First-principles data

At the PBE0-D3(BJ) on r²SCAN+rVV10 geometries level, the reaction Ga-O + HBr → Ga-Br + H-O of one molecule with one Ga-O bond in InGaZnO₄ (amorphous) (one scissile bond of 1.91 Å chosen for a low-energy product, 5 O around the attacked Ga, 3 Ga around the leaving O at 125° and 131° to the scissile bond) (remark: a learned potential made the glass; the molecule falls apart with no barrier) shows a calculated zone-centre energy gap of the cell at the product geometry of 3.25 eV.
According to RPBE//rev-vdW-DF2, the reaction Co(iPr-amd)2(g) + 2 SiH3Cl(g) → CoSi2(s) + 4 CH3CCH(g) + 2 CH3CN(g) + 8 H2(g) + N2(g) + 2 HCl(g) (iPr-amd: N,N'-diisopropylacetamidinate) (remark: this method missed its lab check, putting depositions too far uphill) has a ΔE_rxn (electronic) of 10.13 eV, a thermodynamic driving force as ΔG of reaction at 200 °C, each gas at 1 bar of -1.54 eV, a thermodynamic driving force as ΔG of reaction at 300 °C, each gas at 1 bar of -3.55 eV and a thermodynamic driving force as ΔG of reaction at 400 °C, each gas at 1 bar of -5.57 eV.
According to rev-vdW-DF2, the reaction Si2H6* → SiH3SiH2* + H* on Si-terminated PtSi(011) (axes b < a < c) precovered with 4.4 PF3 per nm² (in-plane cell area 1.58 nm²) (remark: this method missed its lab check on clean surfaces' barriers; the layer rearranges into a lower form than its reference; the layer has a lower arrangement that the search missed; the barrier may be too high, as the path starts above the reactants' lowest state; counts from the reactant's rearranged layer; the top may be too high, as its layer is in a higher form than the reactant's; the search may have missed a lower arrangement of the layer) has an energy barrier for the surface reaction from the adsorbed initial state of 1.36 eV.
At the HSE06+rVV10 on r²SCAN+rVV10 geometries level, Ta single atom on free-standing 1L 1H-MoS₂ with an opposite-face S divacancy at minimum separation, at 4% biaxial tensile strain (remark: the same calculation in r2SCAN+rVV10 missed its lab check) shows a binding energy at the most stable site, relative to the free atom (positive = bound) of 7.96 eV, a saddle-point energy for permeation relative to the free atom of -6.39 eV, a ΔE at the most stable site, relative to an adatom on the defect-free sheet of -4.45 eV and a saddle-point energy for permeation through the sheet, relative to an adatom on the pristine sheet of -2.88 eV.
At the r2SCAN level, vanadium diffusing interstitially in cubic CaF₂ (calcium difluoride) (Fm3̄m, no. 225) (path: the lowest for long-range travel, charge +2) (remark: depends on the cell's size; the supercell may bias an open shell's anisotropy; not checked against measurements) shows a lowest slope of migration energy vs. tensile biaxial strain in the (001) plane among hop orientations of -134 meV/%, a rate of change of the diffusion barrier with equibiaxial tensile strain in the (001) plane, highest value over orientations of -68 meV/%, a lowest (signed) strain coefficient of the migration energy among orientations, under uniaxial tension along [110] of -121 meV/% and an upper limit over orientations of the slope of hopping barrier versus tensile strain, uniaxial loading along [110] of 62 meV/%.
At the harmonic transition-state theory on rev-vdW-DF2 level, *CH₂CHNCH₂ → *CH₂NCHCH + *H on Ni₂Al₃(101̄1) (Al-terminated) (remark: this method missed its lab check on barriers) shows a log10 k_fwd (s⁻¹) at 200 °C of 1.1, a log10 k_fwd (s⁻¹) at 300 °C of 3.2, a log10 k_fwd (s⁻¹) at 400 °C of 4.7, a log10 of the reverse rate constant in s⁻¹ at 300 °C, per site at unit coverages of 4.2 and a log10 of the reaction probability per gas-surface collision at 300 °C of 0.0.
According to r2SCAN, the 13 non-hydroxyl O atoms (those within 4 Å of the defect) at interstitial H (charge +1; as a hydroxyl; nearest metals Zn at 2.4 Å, In at 2.6 Å, In at 2.7 Å, Zn at 2.9 Å and Zn at 3.0 Å) in non-crystalline In–Ga–Zn oxide with [In]:[Ga]:[Zn] = 1:1:2 (remark: not checked against measurements; a learned potential made the glass; without the cell's charged background, about 0.2 eV higher per unit of positive charge) has a mean initial-state ΔE_B(O 1s) relative to the same atoms with no defect of 0.14 eV.
According to binary-encounter-Bethe (BEB) theory on G0W0 levels//ωB97X-D3(BJ), gaseous GeMe3(NHtBu) (name: (tert-butylamino)trimethylgermane) (remark: not checked against measurements) has a total electron-impact ionization cross section at 10 eV of 0.270 Å², a total electron-impact ionization cross section at 12 eV of 1.04 Å², a total electron-impact ionization cross section at 15 eV of 3.79 Å², a total electron-impact ionization cross section at 20 eV of 10.4 Å², a total electron-impact ionization cross section at 30 eV of 19.6 Å² and a total electron-impact ionization cross section at 50 eV of 26.7 Å².